Simulation summary

Q: What does PBE+D3(BJ) give for an atomically thin sheet of Sb2Te3 [R-3m, rhombohedral] (2L)?
A: The electron affinity χ is 4.23 eV.

Task: estimate the DFT (PBE) result for a (110) slab of AlAs (thickness: approx. 10 Å).
Answer: electron affinity χ 4.51 eV

Task: estimate the DFT (PBE) result for a (0001) slab of Rh2S3 (around 8 angstroms thick, outermost rhodium swapped out for aluminum).
Answer: electron affinity χ 5.22 eV

Task: estimate the r2SCAN+D3(BJ) result for an atomically thin sheet of In2SeS [Cm, monoclinic] (3L) (remark: doubtful).
Answer: electron affinity χ 3.77 eV

Task: estimate the DFT (LDA) result for the (010) surface of Ge5Si [Imm2, orthorhombic] (H-passivated thin film, t = 18.1 Å).
Answer: electron affinity χ 3.84 eV

Task: estimate the r2SCAN+D3(BJ) result for an atomically thin sheet of rhombohedral WS2 (3L) (remark: doubtful).
Answer: electron affinity χ 4.04 eV

Task: estimate the DFT (PBEsol) result for the (11-20) surface of Cd2SSe [R3m, rhombohedral] (8.4 Å thick film).
Answer: electron affinity χ 4.34 eV

Task: estimate the DFT (PBEsol) result for an atomically thin sheet of ZrSn2Se3S3 (remark: doubtful).
Answer: electron affinity χ 5.68 eV